DFT results

Cl diffusion along the coincidence interface of Mo(110) with bcc Ta(110), matched at 9:8 surface cells, rotated by 19.5°, Ta strained by 1.1% and 1.1% by RPBE (remark: the same calculation in r2SCAN missed its lab check; an idealized interface; metastable, as the host can rebuild around the defect; the defect probably lies lower away from the interface; an atom of the conductor has entered the other material) -> energy of the Cl interstitial or interstitialcy above the most stable state of Cl there 3.15 eV